formula  symmetry  system  functional  remark  result
C5H4N2O3Se2  P-1, No. 2  -  N12-SX  -  computed band gap Eg 2.97 eV
Li2Si3O7  Pbcm  +1.6% uniaxial strain along [100], other dimensions held  LDA  -  computed smallest valence-to-conduction band gap at the same k-point 5.385 eV
TaPt2Al2Ge  I4/mmm  -  r2SCAN  -  computed band gap Eg 0.00 eV
ordered CdSe0.5S0.25Te0.25  I-42m, No. 121  -  PET-OMat-S (machine-learned potential)  -  frequency of the lowest Γ-point optical mode (negative values denote imaginary frequencies) 41.44 cm-1
Ni6 Sn1 Sr2  C2/m, No. 12  under uniaxial strain of +1% in the [100] direction  r2SCAN  -  longest Ni bond length in the first coordination shell 3.081 Å; mean lateral strain ε_lat -0.281 %
Cu1 Fe1 Nb3  Fmmm, No. 69  under biaxial strain of -2.25% in the (001) plane, other dimensions fixed  PBEsol  -  DOS within ~0.2 eV of EF 1.069 states/eV per atom; strain energy 18.20 meV atom⁻¹; mean in-plane stress σ∥ (positive = tensile) -8.833 GPa
Mg2 Mn1 Se3  Imm2, No. 44  -  PBEsol  -  bulk modulus B 51 GPa
ordered Ba0.2Ca0.8Te0.6Se0.4  Cm, No. 8  -  PET-OMat-S (machine-learned potential)  -  mean atomic volume 32.4 A^3/atom
MgGeP2  I-42d  at 6 GPa  r2SCAN  -  mean atomic volume 20.5 A^3/atom
AuTlBr4  C2/m  -  HSE06  -  computed band gap Eg 1.52 eV
Al1 Nb1 Ru2  P4/mmm, No. 123  -  AM05  -  formation energy from the elements -0.57 eV/atom
VNi2Te6  C2/m  at 6 GPa  r2SCAN+D3(BJ)  -  mean atomic volume 22.3 A^3/atom
ordered PbZnS1.5Te0.5  Amm2, No. 38  -  AM05  -  hole effective mass (harmonic mean over directions) 0.547 mₑ
Al3 In2 N3 P2  R3m, No. 160  fixed Ga2Al3N3P2 cell  r2SCAN  -  R at 589 nm 16.77 %; optical constant n at 589 nm 2.381; 589 nm extinction coefficient 0.104; optical constant n at 193 nm 2.495; 193 nm extinction coefficient 2.186
Al5PSb4  I-4  at 3 GPa  HSE06  -  computed smallest valence-to-conduction band gap at the same k-point 2.086 eV; hole effective mass (harmonic mean over directions) 0.265 mₑ
Cl2 I1 Na1  P63/mmc, No. 194  -  r2SCAN  -  formation energy from the elements -1.18 eV/atom
Hg1 La2 Rh3  R-3m, No. 166  -  r2SCAN+D3(BJ)-ATM  -  mean atomic volume 19.9 A^3/atom
N1 P1 W3  I4/mcm, No. 140  -  LDA  -  DOS within ~0.2 eV of EF 0.438 states/eV per atom
cubic K3ScF6  Fm-3m, No. 225  -  PET-MAD-S 1.6 (machine-learned potential)  -  formation energy from the elements -3.55 eV/atom
Co3 Fe8 Ni3 Pt2  Amm2, No. 38  under biaxial strain of -0.8% in the (100) plane  PET-OMat-S (machine-learned potential)  -  mean atomic volume 11.9 A^3/atom
Ta3Ti2W3  Immm  -  OFR2  -  DOS within ~0.2 eV of EF 1.057 states/eV per atom
O1 Sb2 Sr4  I4mm, No. 107  -  PBEsol  without LO-TO splitting  ω_max(Γ) 299 cm-1
Pd1 Pt4  C2/m, No. 12  -  EAM (force field)  -  frequency of the lowest Γ-point optical mode (negative values denote imaginary frequencies) 78.81 cm-1
ordered Si0.5Sn0.5  P63mc, No. 186  -  r2SCAN  -  mean atomic volume 27.2 A^3/atom
Al1 Au1 F5  P4/n, No. 85  -  rVV10  -  formation energy from the elements -2.35 eV/atom
Al1 Ge4 La2 Li3  P-4m2, No. 115  -  r2SCAN  -  formation energy from the elements -0.70 eV/atom
Hg2Be3Se5  R3m  -  r2SCAN  -  hole effective mass (harmonic mean over directions) 0.218 mₑ
Ba2 Fe1 O6 Pt1  Fm-3m, No. 225  under biaxial strain of +1.6% in the (110) plane  MS2  -  total magnetic moment per atom 0.60 μB per atom
Ag4Sn  R-3m  -  PBEsol  -  mean atomic volume 18.4 A^3/atom
Ge1 S4 Sb2  R-3m, No. 166  -  LDA  -  DOS within ~0.2 eV of EF 0.374 states/eV per atom
In6AlSb7  R3  -  SevenNet-0+D3(BJ) (machine-learned potential)  -  VRH shear modulus G 11.56 GPa; Young's modulus E in the Hill approximation 31.86 GPa; C11 60.15 GPa; C12 35.85 GPa; C13 34.23 GPa; C33 61.73 GPa
Au2 Hf1 K2 Te4  C222, No. 21  -  r2SCANh  -  computed smallest valence-to-conduction band gap at the same k-point 1.588 eV; median optical excitation energy 4.318 eV